When a surface Si atom (bonded to 3 Si, and to C of the adsorbate; 2.0 Å below the adsorbate-free surface's top heavy atom) beside reacted AlMe3 (split into C2H6AlCl (with Cl from the slab, with no bond to the surface) and CH3 (on Si)) on Cl-terminated Si(111) (one Cl per top-layer Si atom) (θ = 0.87 nm⁻²) is calculated with HSE06 ΔSCF on r²SCAN+rVV10 geometries (remark: its lab check passed, but had no case like this; other products may be lower), the BE(Si 2p3/2) relative to E_vac of the surface prior to adsorption (single-line experimental calibration) is 105.33 eV and the Si 2p3/2 chemical shift referenced to the substrate's own Si 2p3/2 line is 0.10 eV.
We ran PBEsol ΔSCF on r²SCAN+rVV10 geometries on a surface Si atom (bonded to O and 2 C, and to O of the adsorbate; 1.4 Å below the adsorbate-free surface's top heavy atom) beside reacted benzaldehyde (turned into C8H9O (with CH3 from the slab, on Si)) on α-cristobalite SiO2(101) surface with 2.4 OSi(CH3)3 and 2.4 OH groups per nm² (θ = 0.61 nm⁻²) (remark: its lab check passed, but had no case like this; one of several forms of this termination; other products may be lower) and found that its BE(Si 2p3/2) relative to E_vac of the surface prior to adsorption (single-line experimental calibration) is 106.12 eV and its Si 2p3/2 chemical shift referenced to the substrate's own Si 2p3/2 line is -1.46 eV.
When a surface Si atom (bonded to 3 Co and 3 Si, and to F of the adsorbate; 0.2 Å below the adsorbate-free surface's top heavy atom; one of 3 alike) beside reacted ClF3 (split into Cl (on Si) and 3 × F (on Si)) on adsorbate-free CoSi2(111) cut to expose an intact Si-Co-Si sandwich layer (θ = 0.91 nm⁻²) is calculated with PBEsol ΔSCF on r²SCAN+rVV10 geometries (remark: its lab check passed, but had no case like this; other products may be lower), the Si 2p3/2 core-level binding energy (CLBE, Fermi-level reference, aligned to one measured peak) is 100.34 eV and the Si 2p3/2 chemical shift referenced to the substrate's own Si 2p3/2 line is 0.77 eV.